Simulation summary

At the DD-PBE0 on HSE06 geometries level, the Ti(Hf)–N(O) complex in monoclinic hafnium oxide (space group P2₁/c) (charge +2, spin 1/2, on the O site with 3 Hf at a mean 2.08 Å, about C1 symmetry, nucleus: Ti with 6 O at 1.92 to 2.26 Å and 1 N at 2.01 Å, part of the defect, 2.01 Å from the atom with the most spin) shows an atomic spin population (Voronoi partitioning) of -0.035 electrons.
According to r2SCAN on HSE06 geometries, Au(Ga) in wurtzite gallium nitride (q = +1, S = 3/2, approximately C_3v symmetry) has a sum of Au atomic spin populations of 0.79 electrons, a sum of Ga atomic spin populations of 0.02 electrons and a sum of N atomic spin populations of 2.19 electrons.